Within transition-state theory on rev-vdW-DF2//r2SCAN+rVV10, the ligand transfer F* + SnCl4 → Cl* + SnFCl3, which hands Cl to a top Zn atom (originally bonded to 5 F) on ZnF2(110) (1.65 nm² cell) (remark: r2SCAN+rVV10 missed its lab check on barriers; a higher saddle may lie on the way; the products lie above the transition state) is found to have a common logarithm of the elementary-step rate constant in s⁻¹ at 150 °C, referenced to the adsorbed state of 10.3, a common logarithm of the elementary-step rate constant in s⁻¹ at 250 °C, referenced to the adsorbed state of 10.6 and a common logarithm of the elementary-step rate constant in s⁻¹ at 350 °C, referenced to the adsorbed state of 10.8.
Within optB88-vdW//rev-vdW-DF2, BH2OC(CH3)(CHC(CH3)(O)) on Rh(100) (remark: the same calculation in rev-vdW-DF2 missed its lab check; a lower, chelated state may have been missed; some starts fell apart, so it may be short-lived) is found to have an adsorption energy (negative values indicate binding) of -2.09 eV and a formation energy (gas-phase reference states: BH3, H2O, CH4, H2) of 1.38 eV.